Calculated properties

- hydroxylated monoclinic HfO2(-111), with 2.3 terminal OH and 2.3 bridging OH per nm², band of the C-H stretch of CH2 bonded to Al and C (the lower in wavenumber of 2 such; one mode per cell) at the reacting site after the step O-H* + AlEt3 → O-AlEt2* + C2H6, 1.3 nm² cell: rev-vdW-DF2 (remark: the product may have lower forms) average length of the stretching bonds 1.116 Å
- amorphous SiO2 with 4.1 OH per nm², band of the C-C stretch of CH3 bonded to C (mixed with the N-C stretch of CH2 bonded to C and N; the lower in wavenumber of 2 such; one mode per cell) at the reacting site before the step O-H* + (O)2Hf(NEtMe)2* → (O)3Hf(NEtMe)* + HNEtMe (earlier: Hf(NEtMe)4 binds at O-H and loses NEtMe as HNEtMe, then the grafted group loses NEtMe as HNEtMe to another O-H), 1.5 nm² cell: rev-vdW-DF2 (remark: one small patch, and a learned potential made the glass) average length of the stretching bonds 1.530 Å
- Ru(0001) with a (2×2) O adlayer at quarter-monolayer coverage in hcp hollows, band of the symmetric Ru-C stretch of CH3 bonded to three Ru (one mode per cell) at the reacting site after the step AlMe3 → AlMe2* + Me*, simulation cell of 1.0 nm²: PBEsol (remark: the product may have lower forms) average length of the stretching bonds 2.272 Å
- otherwise hydrogen-terminated Ge(110) surface, band of the Ge-H stretch of GeH bonded to three Ge (one mode per cell) beside the reacting site before the step AsH3(g) → AsH2* + H* (at two bonded surface atoms (bare Ge and bare Ge)), simulation cell of 1.4 nm²: PBEsol average length of the stretching bonds 1.558 Å
- H/Si(100)-(2×1) at 1 ML coverage (one H on each dimerized Si), band of the antisymmetric Si-C stretch of CH3 bonded to Si (mixed with the rock of CH3 bonded to Si; 2 modes per cell) at the reacting site after the step Si-H* + SiMe3(NMe2) → Si-SiMe3* + HNMe2, simulation cell of 1.2 nm²: PBEsol (remark: the product may have lower forms) average length of the stretching bonds 1.877 Å
- β-Si3N4(0001) with NH2 and NH coverages of 6.0 and 6.0 nm⁻², band of the C-H stretch of CH bonded to two C and Ru (4 modes per cell) at the reacting site after the step N-H* + Ru(EtCp)(dmpd) → N-Ru(EtCp)* + Hdmpd (dmpd = 2,4-dimethylpentadienyl), simulation cell of 1.5 nm²: rev-vdW-DF2 (remark: the product may have lower forms) average length of the stretching bonds 1.091 Å
- hydroxylated α-Al2O3(0001), with 15.3 bridging OH per nm², band of the O-H stretch of hydrogen-bonded OH bonded to two Al (one mode per cell) at the reacting site after the step O-H* + O-Hf(OH)3* → (O)2Hf(OH)2* + H2O (earlier: HfCl4 binds at O-H and loses Cl as HCl, then H2O replaces the grafted group's Cl with OH, releasing HCl (three times)), 1.4 nm² cell: PBEsol (remark: the product may have lower forms) average length of the stretching bonds 0.994 Å
- amorphous InGaZnO4 with 6.9 OH per nm², band of the O-H stretch of hydrogen-bonded OH bonded to Ga and In (the lower in wavenumber of 2 such; one mode per cell) at the reacting site after the step O-H* + MoO2Cl2 → O-MoO2Cl* + HCl, 1.2 nm² cell: r²SCAN+rVV10 (remark: one small patch, and a learned potential made the glass; the product may have lower forms) average length of the stretching bonds 0.987 Å, bond-projected interatomic force constant in Cartesian coordinates 38.0 eV/Å², H-bond length d(H···O) 1.75 Å
- GaAs(110), with one OH on each top Ga and one H on each top As, band of the Mo-Cl stretch of Cl bonded to Mo (mixed with the skeletal bend at Mo bonded to Cl and three O; one mode per cell) at the reacting site after the step O-H* + MoO2Cl2 → O-MoO2Cl* + HCl, 1.4 nm² cell: PBEsol (remark: the product may have lower forms) average length of the stretching bonds 2.250 Å
- bare Mo(110) surface, band of the symmetric Mo-N stretch of NH2 bonded to two Mo (2 modes per cell) at the reacting site after the step N2H4 → NH2* + NH2* (N2H4 dissociates at its N-N bond), simulation cell of 1.1 nm²: rev-vdW-DF2 (remark: the product may have lower forms) average length of the stretching bonds 2.178 Å
- bare Ir(111), band of the Mo-O stretch of O bonded to Ir and Mo (one mode per cell) at the reacting site after the step MoO2Cl* → MoO2* + Cl* (earlier: MoO2Cl2 dissociates at its bond to Cl), 1.0 nm² cell: rev-vdW-DF2 (remark: the product may have lower forms) average length of the stretching bonds 1.812 Å